{"formula": "Fe3Ni2", "sg": "Fmmm", "case": "-0.5% biaxial strain in the (001) plane", "xc": "MACE-MPA-0 (machine-learned potential)", "energy relative to the unstrained cell [meV/atom]": 0.538, "mean in-plane stress, positive in tension [GPa]": -1.500}
{"formula": "Mg2ZnO3", "sg": "P-3m1", "case": "-1% biaxial strain in the (11-20) plane", "xc": "rigid-ion Morse (force field)", "energy relative to the unstrained cell [meV/atom]": 2.111, "mean in-plane stress, positive in tension [GPa]": -3.671}
{"formula": "monoclinic Fe7Ni", "sg": "C2/m, no. 12", "case": "+0.8% [100] uniaxial strain", "xc": "PET-OMat-S (machine-learned potential)", "energy relative to the unstrained cell [meV/atom]": 0.569, "uniaxial stress, positive in tension [GPa]": 1.960}
{"formula": "Al2SeS", "case": "sheet, +1.5% biaxial strain in its plane", "xc": "PBE+D3", "energy relative to the unstrained cell [meV/atom]": 3.798, "mean in-plane stress, positive in tension [N/m]": 1.401}
{"formula": "rhombohedral scandium orthoaluminate (ScAlO3)", "sg": "R32, no. 155", "case": "+1.5% [0001] uniaxial strain", "xc": "rigid-ion Morse (force field)", "energy relative to the unstrained cell [meV/atom]": 2.064, "uniaxial stress, positive in tension [GPa]": 4.388}
{"formula": "monoclinic ordered In0.5Ga0.5N", "sg": "Cm, no. 8", "case": "-1.6% [100] uniaxial strain", "xc": "GFN1-xTB (tight binding)", "energy relative to the unstrained cell [meV/atom]": 1.152, "uniaxial stress, positive in tension [GPa]": -1.585}
{"formula": "rhombohedral NiSnAs2", "sg": "R3m, no. 160", "case": "+1% [11-20] uniaxial strain", "xc": "PET-OMAD-S (machine-learned potential)", "energy relative to the unstrained cell [meV/atom]": 0.367, "uniaxial stress, positive in tension [GPa]": 0.506}
{"formula": "tetragonal ordered Ge0.75Si0.25", "sg": "P-4m2, no. 115", "case": "under +3% shear between [100] and [001]", "xc": "TPSS", "energy relative to the unstrained cell [meV/atom]": 4.002, "shear stress [GPa]": 1.865}
{"formula": "orthorhombic Fe4Co2PtNi", "sg": "Amm2, no. 38", "case": "-2.4% [100] uniaxial strain", "xc": "EAM (force field)", "remark": "doubtful: it relaxed to a cell whose proportions differ from the given one's by over 8%", "energy relative to the unstrained cell [meV/atom]": 1.751, "uniaxial stress, positive in tension [GPa]": -2.044}
{"formula": "monoclinic ZrTi5N6", "sg": "C2/m, no. 12", "case": "+1.5% [100] uniaxial strain, lateral dimensions fixed", "xc": "PET-OMAD-S (machine-learned potential)", "energy relative to the unstrained cell [meV/atom]": 2.845, "uniaxial stress, positive in tension [GPa]": 6.212}
{"formula": "rhombohedral zinc metasilicate (ZnSiO3)", "sg": "R32, no. 155", "case": "-1% [0001] uniaxial strain", "xc": "MACE-MPA-0 (machine-learned potential)", "energy relative to the unstrained cell [meV/atom]": 1.039, "uniaxial stress, positive in tension [GPa]": -3.679}
{"formula": "BaGaGeH", "sg": "P3m1", "case": "+4.5% biaxial strain in the (11-20) plane, other dimensions held", "xc": "PET-OMat-S (machine-learned potential)", "energy relative to the unstrained cell [meV/atom]": 24.65, "mean in-plane stress, positive in tension [GPa]": 3.601}